DFT results

1. Ba₂AuScO₄ [P4/mmm]: r²SCAN number of electrons in occupied 5p states per Ba atom 5.9, barium 5p band centre (filled states only, valence band top at zero) -11.32 eV, number of electrons in occupied 5d states per Au atom 9.4, gold 5d band centre (filled states only, valence band top at zero) -3.28 eV, number of electrons in occupied 3d states per Sc atom 1.3, scandium 3d band centre (filled states only, valence band top at zero) -2.49 eV
2. Y₂Zn₂Ge₃ [Cmcm]: r²SCAN number of electrons in occupied 4d states per Y atom 2.2, mean energy of the filled yttrium 4d states measured from the Fermi level -2.92 eV, number of electrons in occupied 3d states per Zn atom 9.9, mean energy of the filled zinc 3d states measured from the Fermi level -8.25 eV, number of electrons in occupied 4s states per Ge atom 1.5, mean energy of the filled germanium 4s states measured from the Fermi level -9.15 eV
3. Fr₃LaCl₆ [P4₂/m]: r²SCAN+rVV10 number of electrons in occupied 5d states per La atom 1.6, number of electrons in occupied 4f states per La atom 0.2, lanthanum 4f band centre (filled states only, valence band top at zero) -0.42 eV, number of electrons in occupied 3p states per Cl atom 5.6, chlorine 3p band centre (filled states only, valence band top at zero) -0.68 eV
4. Na₃Ag₃CdCl₈ [R3̄m]: r²SCAN number of electrons in occupied 4d states per Ag atom 9.9, silver 4d band centre (filled states only, valence band top at zero) -1.42 eV, number of electrons in occupied 4d states per Cd atom 10, cadmium 4d band centre (filled states only, valence band top at zero) -7.35 eV, number of electrons in occupied 3p states per Cl atom 5.7, chlorine 3p band centre (filled states only, valence band top at zero) -2.48 eV
5. RhPt3Al4 [R3]: r²SCAN number of electrons in occupied 4d states per Rh atom 8.5, mean energy of the filled rhodium 4d states measured from the Fermi level -2.59 eV, number of electrons in occupied 5d states per Pt atom 9.0, mean energy of the filled platinum 5d states measured from the Fermi level -4.05 eV, number of electrons in occupied 3p states per Al atom 2.1, mean energy of the filled aluminum 3p states measured from the Fermi level -4.49 eV
6. HfFeAl [Imma]: r²SCAN number of electrons in occupied 5d states per Hf atom 3.1, mean energy of the filled hafnium 5d states measured from the Fermi level -2.05 eV, number of electrons in occupied 3d states per Fe atom 6.8, mean energy of the filled iron 3d states measured from the Fermi level -2.42 eV, number of electrons in occupied 3p states per Al atom 2.5, mean energy of the filled aluminum 3p states measured from the Fermi level -3.28 eV
7. EuPdPt [Imma]: r²SCAN number of electrons in occupied 5d states per Pt atom 9.0, mean energy of the filled platinum 5d states measured from the Fermi level -3.19 eV
8. CsMgCl₃ [P6₃/mmc]: r²SCAN+rVV10 number of electrons in occupied 5p states per Cs atom 6.0, cesium 5p band centre (filled states only, valence band top at zero) -5.84 eV, number of electrons in occupied 3p states per Cl atom 5.8, chlorine 3p band centre (filled states only, valence band top at zero) -1.25 eV
9. In(TeO3)Br [P21/c]: r²SCAN+rVV10 number of electrons in occupied 5s states per In atom 0.6, indium 5s band centre (filled states only, valence band top at zero) -5.39 eV, number of electrons in occupied 5p states per In atom 0.8, indium 5p band centre (filled states only, valence band top at zero) -3.39 eV, number of electrons in occupied 5s states per Te atom 1.4, tellurium 5s band centre (filled states only, valence band top at zero) -8.02 eV
10. K₂MgHfSe₄ [P2/m]: r²SCAN+rVV10 number of electrons in occupied 3p states per K atom 6.0, potassium 3p band centre (filled states only, valence band top at zero) -13.58 eV, number of electrons in occupied 5d states per Hf atom 2.5, number of electrons in occupied 4p states per Se atom 5.0, selenium 4p band centre (filled states only, valence band top at zero) -1.97 eV
11. Ca2La6CoRu [Fm-3m]: r²SCAN number of electrons in occupied 4d states per Ru atom 7.4, mean energy of the filled ruthenium 4d states measured from the Fermi level -2.46 eV
12. Li₂Zr₂Ni₂GaAl [P4̄m2]: r²SCAN number of electrons in occupied 4d states per Zr atom 3.3, zirconium 4d band centre (filled states only, valence band top at zero) -1.59 eV, number of electrons in occupied 3d states per Ni atom 8.8, nickel 3d band centre (filled states only, valence band top at zero) -1.76 eV, number of electrons in occupied 4s states per Ga atom 1.2, gallium 4s band centre (filled states only, valence band top at zero) -6.43 eV
13. CuTe₂ [Pnnm]: r²SCAN+rVV10 number of electrons in occupied 3d states per Cu atom 9.7, mean energy of the filled copper 3d states measured from the Fermi level -3.02 eV, number of electrons in occupied 5s states per Te atom 1.9, mean energy of the filled tellurium 5s states measured from the Fermi level -11.70 eV, number of electrons in occupied 5p states per Te atom 4.3, mean energy of the filled tellurium 5p states measured from the Fermi level -3.45 eV
14. MgNi(OH)₂Cl₂ [P3m1]: r²SCAN+U+rVV10 number of electrons in occupied 3p states per Cl atom 5.7, chlorine 3p band centre (filled states only, valence band top at zero) -2.17 eV
15. Cs₅Au₄At [I4/m]: r²SCAN number of electrons in occupied 5p states per Cs atom 6.0, cesium 5p band centre (filled states only, valence band top at zero) -7.64 eV, number of electrons in occupied 5d states per Au atom 10, gold 5d band centre (filled states only, valence band top at zero) -1.16 eV, number of electrons in occupied 6p states per At atom 5.7, astatine 6p band centre (filled states only, valence band top at zero) -0.87 eV
16. BiMn(BO₃)₂ [P1̄]: r²SCAN+U number of electrons in occupied 6s states per Bi atom 1.9, bismuth 6s band centre (filled states only, valence band top at zero) -8.92 eV, number of electrons in occupied 6p states per Bi atom 1.2, bismuth 6p band centre (filled states only, valence band top at zero) -4.98 eV, number of electrons in occupied 3d states per Mn atom 4.9, manganese 3d band centre (filled states only, valence band top at zero) -3.99 eV
17. C₁₀H₂₈Co₂N₂O₁₈ [P1̄]: r²SCAN+U+rVV10 number of electrons in occupied 2p states per C atom 2.4, carbon 2p band centre (filled states only, valence band top at zero) -6.12 eV, number of electrons in occupied 2p states per O atom 4.9, oxygen 2p band centre (filled states only, valence band top at zero) -3.93 eV
18. SrCuPu2N4 [Cmcm]: r²SCAN number of electrons in occupied 2p states per N atom 4.0, mean energy of the filled nitrogen 2p states measured from the Fermi level -3.05 eV
19. La3Mg3Pd2Au [P-62m]: r²SCAN number of electrons in occupied 5d states per Au atom 9.7, mean energy of the filled gold 5d states measured from the Fermi level -5.13 eV
20. La₂Pd₂In [Immm]: r²SCAN number of electrons in occupied 5d states per La atom 2.1, mean energy of the filled lanthanum 5d states measured from the Fermi level -2.10 eV, number of electrons in occupied 4f states per La atom 0.2, mean energy of the filled lanthanum 4f states measured from the Fermi level -1.83 eV, number of electrons in occupied 4d states per Pd atom 9.2, mean energy of the filled palladium 4d states measured from the Fermi level -3.21 eV
21. Ta5Nb6Pd [Immm]: r²SCAN number of electrons in occupied 5d states per Ta atom 4.0, mean energy of the filled tantalum 5d states measured from the Fermi level -1.74 eV, number of electrons in occupied 4d states per Nb atom 4.3, mean energy of the filled niobium 4d states measured from the Fermi level -1.88 eV, number of electrons in occupied 4d states per Pd atom 9.1, mean energy of the filled palladium 4d states measured from the Fermi level -3.93 eV
22. Zr₇As₂P₂ [Imm2]: r²SCAN number of electrons in occupied 3p states per P atom 3.7, mean energy of the filled phosphorus 3p states measured from the Fermi level -4.04 eV
23. (N2H6)(H2PO4)2 [P21/c]: r²SCAN+rVV10 number of electrons in occupied 2p states per N atom 3.8, nitrogen 2p band centre (filled states only, valence band top at zero) -6.99 eV, number of electrons in occupied 1s states per H atom 0.4, hydrogen 1s band centre (filled states only, valence band top at zero) -7.02 eV, number of electrons in occupied 3p states per P atom 1.1, phosphorus 3p band centre (filled states only, valence band top at zero) -4.85 eV
24. Ti₃Mn₄Ge₄ [Immm]: r²SCAN number of electrons in occupied 4p states per Ge atom 3.3, mean energy of the filled germanium 4p states measured from the Fermi level -3.58 eV